Calculated properties

monoclinic HfTiV2O8 [No. 6]
functional: PET-OMat-S (machine-learned potential)
transverse sound velocity vt of the polycrystalline aggregate: 2.636 km s⁻¹
θD from the mean sound velocity: 339.0 K

HfZrNbTe6, Br_Te (next to 1 Hf and 2 Zr) in a sheet, 1 out of 18
functional: DFT-PBEsol
remark: doubtful
work function: 4.61 eV

trigonal nickel(II) sulfide [No. 164], Cl_S, 1 out of 18
functional: DFT-PBE
density of states N(E) averaged over approximately EF ± 0.4 eV: 0.782 states/eV per atom

tetragonal copper aluminum ditelluride [No. 122]
functional: RPBE
remark: doubtful: it includes the strain energy of another functional's geometry
heat of formation: -0.36 eV/atom

trigonal SnSi5C6(10-10) slab [No. 157], film thickness 4.8 Å
functional: DFT-PBE
surface formation energy: 2.54 J m-2

rhombohedral Zn2ScGa3O8 [No. 166]
functional: DFT-PBE
electron effective mass m*: 0.25 m_e

rhombohedral yttrium orthoaluminate [No. 155], Sn_Al, 1 out of 8
functional: DFT-PBE
total spin moment ms of the cell: 0.998 μ_B
highest spin magnetic moment among all atomic sites: 0.310 μ_B

rhombohedral ScSbSe2Te [No. 160]
functional: SCAN
electron effective mass m*: 0.69 m_e

Y2ScInN4 [P4mm], (110) surface, 11.9 Å film
functional: DFT-PBEsol
surface formation energy: 0.98 J m-2

orthorhombic Cd3ZnTe2Se2 [No. 35]
functional: DFT-PBE
heat of formation: -0.53 eV/atom

tetragonal InGaBi2(001) slab [No. 115], film thickness 19.2 Å
functional: WC
calculated band gap: 0.00 eV

BiSb3Se4Te2, V_Se× (site 1 of 4) in a sheet, 20-atom host supercell
functional: HSE06@PBE
ionization energy: 4.78 eV

CoPdSi2 [P21], (001) surface, 13.8 Å film
functional: DFT-PBE
density of states at the Fermi level: 0.398 states/eV per atom

Ca3S2Se [P-6m2]
functional: DFT (LDA)
electron effective mass m*: 0.59 m_e

Nb2SeS3Br4 [Cm], sheet, 1 layer
functional: r2SCAN+rVV10
ionization energy: 5.86 eV

monoclinic CoNiCuSn(010) slab [No. 11], film thickness 4.3 Å
functional: DFT-PBE
density of states N(E) averaged over approximately EF ± 0.2 eV: 1.001 states/eV per atom
spin polarization near EF: -38.95 %
highest spin magnetic moment among all atomic sites: 1.626 μ_B

HfWC [P3m1], neutral C vacancy, 27-atom cell, from the pure elements
functional: DFT-r2SCAN
E_form: 2.95 eV

α-quartz germania(0001) slab, film thickness 9.6 Å
functional: PBE0@PBE
calculated band gap: 6.07 eV
expt.: bulk GeO2 (hexagonal, quartz type, P3121): band gap 6.6 eV

orthorhombic Hg4SeTe3 [No. 25]
functional: Stillinger-Weber (force field)
Hill shear modulus: 15.11 GPa
VRH-averaged elastic modulus E: 40.69 GPa
νH: 0.346
longitudinal sound velocity vl (polycrystalline): 2.811 km s⁻¹
transverse sound velocity vt of the polycrystalline aggregate: 1.362 km s⁻¹
θD from the mean sound velocity: 143.2 K

orthorhombic WMoSi4(100) slab [No. 65], film thickness 4.6 Å
functional: DFT-PBEsol
remark: doubtful: it includes the strain energy of another functional's geometry
surface formation energy: 2.46 J m-2

monoclinic Be2Br3Cl [No. 8]
functional: DFT (LDA)
direction-averaged hole mass mh (harmonic mean): 3.271 m_e

orthorhombic FeCoNi(010) slab [No. 44], film thickness 5.3 Å
functional: DFT-PBEsol
density of states N(E) averaged over approximately EF ± 0.2 eV: 1.207 states/eV per atom
spin polarization near EF: -71.73 %
highest spin magnetic moment among all atomic sites: 2.851 μ_B

SnF4 [I4/mmm], sheet, 2 layers
functional: MACE-MPA-0+D3(BJ) (machine-learned potential)
cleavage energy: 0.19 J m-2

spinel CuTi2S4 [Fd-3m], As substituting for S, 6.25% As
functional: DFT-PBEsol
length of lattice vector a: 9.904 Å
average distance from the dopant site to its 4 nearest neighbors: 2.451 Å
change in average atomic volume: 0.927 %